C15 Laves phase BaPd$_{2}$ (Fd-3m, No. 227) / r2SCAN / plasma energy: 2.0 eV / root mean square Fermi speed: 0.40 ×10⁶ m/s / states of both spins at Fermi level: 0.20 per eV per atom / electron phonon coupling lambda: 0.13 / transport electron phonon coupling: 0.13 / phonon energy below which half of the transport coupling lies: 8.9 meV